Calculated properties

orthorhombic ordered Ga0.6Al0.4As0.2Sb0.8 [Imm2, No. 44], uniaxially strained by +1.5% along [010] | HSE06 | d_max from As to its first coordination shell: 2.556 Å | average lateral strain: -0.348 %
monoclinic As3 Ga1 In6 Sb4 [Cm, No. 8], 2 GPa | r2SCAN | d_max from As to its first coordination shell: 2.652 Å | ΔV/V: -3.688 %
monoclinic As2 Se3 [C2/m, No. 12], uniaxially strained by +3% along [100] | r²SCAN+D3(BJ) | d_max from As to its first coordination shell: 2.864 Å | average lateral strain: -0.383 %
orthorhombic As1 Cu1 Na2 [Cmcm, No. 63] | HSE06 | d_max from As to its first coordination shell: 2.339 Å
In3AlSb3As [Cm], -1% uniaxial strain along [100] | r2SCAN | d_max from As to its first coordination shell: 2.678 Å | average lateral strain: 0.265 %
monoclinic As3 Cu1 Pb2 [Cc, No. 9], biaxially strained by -1.5% in the (010) plane | r2SCAN | d_max from As to its first coordination shell: 2.368 Å | strain perpendicular to the (010) plane: 1.282 %
B5N3PAs [Imm2], +4.5% biaxial strain in the (100) plane | r2SCAN | d_max from As to its first coordination shell: 2.030 Å | strain perpendicular to the (100) plane: -1.254 %
InAlAsSb [Pmm2] | r2SCAN | d_max from As to its first coordination shell: 2.664 Å